| Formula | Symmetry | Case | Method | Remark | Result |
|---|---|---|---|---|---|
| monoclinic Nb6C5 | - | dilute Co impurity | DFT-r2SCAN | it replaces Nb | ΔH_soln (at solute saturation) 1.95 eV; solute relaxation volume -1.9 Å³ per solute atom; solute magnetic moment 1.7 μ_B |
| Ba2ScGaO5 | Imma | (0 1 1) surface, terminated by half a layer of Sc over O | DFT-r2SCAN | - | out-of-plane displacement of outer scandium atoms (positive away from the slab centre) -0.40 angstrom |
| Sc2InS | R-3m | neutral point defect v_Sc, in the scandium-rich limit | DFT-r2SCAN | - | formation energy without structural relaxation 2.32 eV; change in net magnetisation 0.0 μ_B |
| rhombohedral BaTiO3 | R3m | interstitial Ni | DD-RSH-CAM | further charges may be stable | (+1/0) thermodynamic transition level above the valence band edge 3.62 eV; donor ionization energy (+1/0) 1.60 eV |
| h-BN | P63/mmc | Mg on B's site next to a vacancy of B | DFT-r2SCAN | Mg_B–v_B(-1) has rearranged away from the named sites; Mg_B–v_B can rearrange into a lower defect; v_B can rearrange into a lower defect | binding energy (isolated defects minus complex) for Mg_B (q = 0) + v_B (q = -1) → (Mg_B–v_B) (q = -1) 2.56 eV |
| smithsonite (zinc(II) carbonate) | R-3c | point defect v_O | r2SCAN with HSE06 band edges | - | (+2/+1) thermodynamic transition level above the valence band edge 2.26 eV; (+2/+1) thermodynamic transition level below the conduction band edge 3.57 eV; (+1/0) thermodynamic transition level above the valence band edge 2.46 eV; donor ionization energy (+1/0) 3.37 eV; acceptor ionization energy (0/-1) 4.85 eV; (0/-1) thermodynamic transition level below the conduction band edge 0.97 eV |
| Ba3In2O6 | I4/mmm | (1 0 3) surface, terminated by Ba over 2 O, from the bulk band edges | DFT-HSE06 | - | conduction band minimum below the vacuum level 1.71 eV |
| Zr2CO | R-3m | (0001) surface, terminated by half a layer of O over Zr | DFT-r2SCAN | - | surface energy γ 1.39 J/m^2 |